Relaxed structures from a DFT study of Al on Hf's site next to Ga on Hf's site in HfZrO4 (Pc); polar orthorhombic phase, Hf and Zr in alternate (001) planes

They can include metastable forms, forms that only their symmetry keeps from distorting, and reference structures, such as a clean host or a free molecule. Many lattices were held, and may come from another functional. Learned potentials proposed many of the starting structures, and made any amorphous part.

A supercell with the defect (1 Al, 1 Ga, 22 Hf, 96 O and 24 Zr atoms, charge -2), relaxed in r2SCAN:
144
Lattice="-5.2731 -10.1022 5.0861 -5.25 5.0511 -10.1482 5.2808 -5.0511 -10.1641" pbc="T T T"
Zr -0.092 -1.097 -17.926
O -1.358 0.202 -16.572
O -1.392 -4.861 -16.486
O -0.701 -2.177 -15.993
Hf 0.175 -3.848 -15.259
Hf -2.413 -1.152 -15.266
Hf -2.438 -6.209 -15.223
Al -4.91 -8.799 -15.124
O -3.804 -5.234 -13.95
O -1.179 -4.848 -13.959
O -3.793 -0.176 -13.95
O -1.171 0.194 -14.015
O -4.548 -7.972 -13.454
O 0.679 -2.857 -13.46
O -1.933 -2.163 -13.459
O -1.919 -7.225 -13.435
O -4.559 -2.874 -13.425
Zr -2.742 -8.973 -12.767
Zr -5.368 -6.28 -12.683
Zr -0.155 -6.244 -12.691
Zr 2.451 -3.866 -12.714
Zr -2.775 -3.848 -12.686
Zr -0.153 -1.165 -12.725
Zr -2.791 1.245 -12.666
O 3.551 -5.115 -11.621
O -4.012 -10.301 -11.48
O -1.398 -9.92 -11.384
O -4.054 -5.233 -11.395
O 1.084 -5.208 -11.392
O -1.469 -4.872 -11.394
O -4.036 -0.13 -11.389
O -1.413 0.179 -11.433
O -3.357 -7.903 -10.918
O -0.734 -7.263 -10.869
O -5.974 -7.25 -10.869
O 1.887 -2.861 -10.882
O -3.378 -2.824 -10.895
O -0.745 -2.203 -10.922
O -3.364 2.338 -10.891
O -5.98 -2.198 -10.849
Hf -2.425 -11.29 -10.153
Hf -5.054 -8.931 -10.19
Hf -2.469 -6.248 -10.15
Hf 2.768 -6.222 -10.171
Hf 0.134 -3.861 -10.153
Hf -2.455 -1.164 -10.164
Hf 0.178 -8.942 -10.146
Hf -5.099 -3.893 -10.129
Hf -5.061 1.224 -10.134
O 4.163 -4.791 -9.094
O -3.812 -10.279 -8.928
O -1.165 -9.94 -8.854
O -3.817 -5.233 -8.873
O 1.445 -5.22 -8.886
O -1.192 -4.879 -8.876
O -3.803 -0.177 -8.88
O -6.44 0.201 -8.877
O -1.176 0.173 -8.911
O -6.449 -4.863 -8.831
O -4.549 -7.929 -8.363
O 0.727 -7.897 -8.367
O -7.178 -7.242 -8.382
O -1.919 -7.245 -8.352
O 3.356 -7.177 -8.352
O -4.552 -2.866 -8.357
O 0.71 -2.873 -8.365
O -1.916 -2.195 -8.389
O -1.93 -12.27 -8.337
O -7.214 -2.177 -8.307
O -4.55 2.183 -8.336
Zr 2.508 -3.861 -7.657
Zr -2.768 -8.938 -7.613
Zr 2.503 -8.886 -7.617
Zr -5.459 -6.266 -7.563
Zr -0.144 -6.228 -7.609
Zr -2.792 -3.862 -7.6
Zr -5.424 -1.191 -7.613
Zr -0.14 -1.188 -7.628
Zr -2.771 1.195 -7.606
Zr -0.133 -11.356 -7.548
Zr -8.124 -3.885 -7.475
O -4.042 -10.299 -6.357
O -1.404 0.167 -6.365
O 1.226 -10.263 -6.326
O -1.408 -9.962 -6.303
O -4.089 -5.226 -6.315
O 1.234 -5.227 -6.331
O -1.426 -4.88 -6.323
O -4.057 -0.183 -6.331
O -6.839 -4.997 -6.239
O -0.702 -12.436 -5.759
O -3.342 -7.908 -5.812
O 1.91 -7.889 -5.799
O -5.983 -7.3 -5.79
O -0.723 -7.268 -5.816
O -3.374 -2.846 -5.813
O 1.921 -2.848 -5.819
O -6.01 -2.236 -5.814
O -0.729 -2.218 -5.844
O -3.339 2.181 -5.773
O -8.648 -2.794 -5.722
Hf -2.409 -11.348 -5.072
Hf -5.075 -8.947 -5.086
Hf 0.178 -8.929 -5.068
Hf -2.45 -6.235 -5.067
Hf 0.193 -3.855 -5.056
Hf -2.456 -1.174 -5.082
Hf -5.117 -3.89 -5.048
Ga -7.632 -6.345 -4.945
O -9.007 -5.245 -3.958
O -1.196 0.203 -3.866
O -3.805 -10.311 -3.824
O -1.164 -9.939 -3.794
O -3.797 -5.24 -3.797
O -1.171 -4.894 -3.809
O -3.845 -0.199 -3.812
O -6.393 -4.857 -3.737
O -1.928 -2.222 -3.353
O -4.543 -7.945 -3.291
O -7.178 -7.233 -3.253
O -1.912 -7.246 -3.288
O -4.564 -2.873 -3.282
O 0.696 -2.86 -3.283
O -1.936 -12.253 -3.236
Zr -2.766 -8.939 -2.55
Zr -5.392 -6.254 -2.522
Zr -0.142 -6.229 -2.515
Zr -2.769 -3.857 -2.531
Zr -0.189 -1.119 -2.477
O -4.038 -10.3 -1.252
O -1.414 -9.913 -1.232
O -4.057 -5.246 -1.23
O -1.43 -4.884 -1.247
O -3.355 -7.896 -0.768
O -3.397 -2.846 -0.752
O -6.002 -7.278 -0.734
O -0.769 -2.228 -0.715
Hf -2.461 -11.267 0.012
Hf -5.076 -8.938 -0.001
Hf -2.474 -6.242 0.032
O -3.826 -10.295 1.297
O -3.812 -5.197 1.286
O -4.55 -7.865 1.71
O -4.479 -9.888 3.752
